- In2MnFeO6 (P21/c): r2SCAN calculated gap between filled and empty bands at the mesh's k-points, which can be wider than the band gap (0 if under 0.1 eV) 1.00 eV
- CoAuSi2 (Pmn21): SevenNet-0 (machine-learned potential) (remark: doubtful: it relaxed to a cell whose proportions differ from the given one's by over 8%) volume 14.2 Å³ per atom
- HgCePd (P-62m): PBEsol density of states within about 0.2 eV of the Fermi level 2.623 states/eV per atom, spin polarisation near the Fermi level 50.37 %, largest spin moment on one atom 0.390 μB
- W2TaGeSi5 (Cm): MACE-MPA-0 (machine-learned potential) shear modulus (Hill average) 160.3 GPa, Young's modulus (Hill average) 394.6 GPa, Poisson's ratio (Hill average) 0.231, longitudinal speed of sound in a polycrystal 6.769 km/s, transverse speed of sound in a polycrystal 4.005 km/s, elastic Debye temperature 547.2 K
- CdHgTe2 (P3m1): LDA (remark: without LO-TO splitting) top optical phonon 160 cm⁻¹
- HfZrN2Br2, 2D sheet, +6% in-plane uniaxial strain perpendicular to the shortest lattice vector, other dimensions fixed: PBE mean electron mass 0.63 electron masses
- beta-mercury(II) sulfide: PET-OMat-S (machine-learned potential) shear modulus (Hill average) 17.30 GPa, Young's modulus (Hill average) 46.21 GPa, elastic constant C11 59.51 GPa, elastic constant C12 40.67 GPa, elastic constant C44 25.96 GPa, Poisson's ratio (Hill average) 0.336 [experiment: C11 81.3 GPa (cubic), C12 62.2 GPa (cubic), C44 26.4 GPa (β, 300 K)]
- LuTaO4 (lutetium orthotantalate) (P-4m2): PBEsol (remark: doubtful: it includes the strain energy of another functional's geometry) energy of formation -3.18 eV per atom
- Sb4O3S3 (C2): PBE+D3(BJ) (remark: doubtful) mean electron mass 0.45 electron masses
- In2SeS (P-3m1): PBE+D3 bulk modulus 31 GPa
- HfTiS6, 2D sheet, strained +2% along both in-plane axes: LDA (remark: doubtful) electron affinity 5.44 eV
- Cd3S2Se (I-4m2): PBEsol density 5.173 g/cm³, mean distance to the nearest neighbour 2.542 Å, lattice constant a 4.176 Å, lattice constant c 17.68 Å, mean distance from the Cd site to its 4 nearest neighbours 2.556 Å
- Ga4Al3As6Bi (I-4m2): GFN1-xTB (tight binding) lowest optical phonon at the zone centre (negative if imaginary) -28.55 cm⁻¹
- SnGe3 (P-3m1), +3% biaxial strain in the (0001) plane: PET-OMAD-S (machine-learned potential) (remark: without LO-TO splitting) top optical phonon 255 cm⁻¹
- ZrSiC2 (R3m), +2.25% strain applied along the [0001] axis: r2SCAN (remark: without LO-TO splitting) top optical phonon 745 cm⁻¹
- Cs2Cu3ZrF12 (R-3m): PBE (remark: doubtful) density of states within about 0.4 eV of the Fermi level 0.329 states/eV per atom
- SnZrO3 (R3m), under biaxial strain of -1% in the (0001) plane: PBEsol lowest optical phonon at the zone centre (negative if imaginary) 139.0 cm⁻¹, mean electronic relative permittivity 5.968, long-wavelength refractive index (mean over directions) 2.443, birefringence (extraordinary less ordinary index) -0.099
- Sn6Ge3Si (R3m), under biaxial strain of +1.6% in the (0001) plane: PBE density of states within about 0.2 eV of the Fermi level 0.150 states/eV per atom, energy relative to the unstrained cell 4.196 meV/atom, mean in-plane stress, positive in tension 1.375 GPa
- In4Ga4SSe7 (P3m1), under biaxial strain of -1.5% in the (0001) plane: PBE+D3(BJ) hole mass (harmonic mean over directions) 0.372 m_e, energy relative to the unstrained cell 3.879 meV/atom, mean in-plane stress, positive in tension -1.484 GPa
- B2 ScAg (Pm-3m): rev-vdW-DF2 elastic constant C44 45.59 GPa, Poisson's ratio (Hill average) 0.343, longitudinal speed of sound in a polycrystal 4.438 km/s, transverse speed of sound in a polycrystal 2.172 km/s, elastic Debye temperature 268.1 K
- BaPbSn2O6 (P4/mmm): mBJ mean electron mass 0.30 electron masses
- Fe2CoMn (R-3m): MEAM (force field) bulk modulus 176 GPa
- PtNi3Sn4 (R3m): r2SCAN (remark: doubtful: it includes the strain energy of another functional's geometry) energy of formation -0.14 eV per atom
- Ni2AsBr (P-4m2), +3.6% strain applied along the [100] axis: r2SCAN energy relative to the unstrained cell 6.279 meV/atom, uniaxial stress, positive in tension 3.019 GPa
- TaZrN (P4/nmm): PET-OMat-S (machine-learned potential) energy of formation -0.79 eV per atom
- In6P5As (C222), +2% biaxial strain in the (001) plane: GFN1-xTB (tight binding) volume 27.2 Å³ per atom
- ZrHg3 (Pm-3m): PBE density of states within about 0.2 eV of the Fermi level 0.888 states/eV per atom, mean Fermi velocity 3.721 10⁵ m/s, shear modulus (Hill average) 26.07 GPa, Young's modulus (Hill average) 70.86 GPa, elastic constant C11 101.0 GPa, elastic constant C12 75.01 GPa
- SiGeN2F2 (Cmmm), at 1.5 GPa: r2SCAN+D3(BJ) calculated smallest direct gap 2.295 eV
- Mn5O8 (C2/m): PBE net moment 0.08 μB per atom
- WOS (Cmmm), -1% uniaxial strain along [100]: PBEsol calculated band gap 0.00 eV
- β-InGaO3, biaxially strained by +1.6% in the (001) plane, cell otherwise fixed: LDA (remark: doubtful) hole mass (harmonic mean over directions) 4.308 m_e
- Sn5Si2C3 (Cm): PET-MAD-S 1.6 (machine-learned potential) (remark: doubtful: it relaxed to a cell whose proportions differ from the given one's by over 8%) volume 20.3 Å³ per atom